First-principles data

PBEsol predicts that monoclinic AlLaSe₂ in No. 11 has a mean atomic volume of 23.4 Å^3/atom.